Calculated properties

formula, symmetry, method, result
Sc₆AlSn₂, #189, r²SCAN, orbital-resolved DOS at EF for Sc 3d (eV⁻¹ per Sc atom) 0.65; orbital-resolved DOS at EF for Al 3p (eV⁻¹ per Al atom) 0.11; orbital-resolved DOS at EF for Sn 5s (eV⁻¹ per Sn atom) 0.006; orbital-resolved DOS at EF for Sn 5p (eV⁻¹ per Sn atom) 0.093
Mg3Au8, C2/m, r²SCAN, imaginary part of the interband dielectric function at 0.5 eV 82; imaginary part of the interband dielectric function at 0.75 eV 52; imaginary part of the interband dielectric function at 1 eV 35; imaginary part of the interband dielectric function at 1.25 eV 27; imaginary part of the interband dielectric function at 1.5 eV 19; imaginary part of the interband dielectric function at 2 eV 8.9
CuScOS, #166, HSE06, "computed smallest direct band-gap energy Eg,dir 2.66 eV; computed E_gap with SO coupling 2.30 eV"
Y₃Pd₂AuIn₃, #189, r²SCAN, orbital-resolved DOS at EF for Y 4d (eV⁻¹ per Y atom) 0.82; orbital-resolved DOS at EF for Pd 4d (eV⁻¹ per Pd atom) 0.14; orbital-resolved DOS at EF for Au 5d (eV⁻¹ per Au atom) 0.067; orbital-resolved DOS at EF for In 5s (eV⁻¹ per In atom) 0.024; orbital-resolved DOS at EF for In 5p (eV⁻¹ per In atom) 0.57
Au₈Ga, #139, r²SCAN, Fermi-level DOS including spin-orbit effects 0.31 per eV per atom
Rb₆OBr₄, #167, r²SCAN+rVV10, mean Rb Bader volume 28.7 Å³; mean O Bader volume 19.6 Å³; mean Br Bader volume 47.0 Å³
Mn₂Ti₃V(PO₄)₆, #1, r²SCAN+U, number of electrons in occupied 3p states per P atom 1.0; occupied P 3p band center relative to the valence band maximum -7.67 eV; number of electrons in occupied 2p states per O atom 5.0; occupied O 2p band center relative to the valence band maximum -5.44 eV
ScAu8Zn2, C2/m, r²SCAN, V/N 17.0 A^3/atom